DFT results

| Formula | System | Method | Remark | Energy gain on adsorption of an isolated atom, E(slab) + E(free atom) − E(adatom/slab) [eV] |
|---|---|---|---|---|
| a single Cu adatom on Si(111), with one H on each top Si atom | unreacted with the surface | GGA-PBEsol | the same calculation in r2SCAN+rVV10 missed its lab check; an atom lies within the surface | 2.57 |
| single Co adatom on uncoated TiN(100) | unreacted with the surface | RPBE | the same calculation in r2SCAN+rVV10 missed its lab check | 1.86 |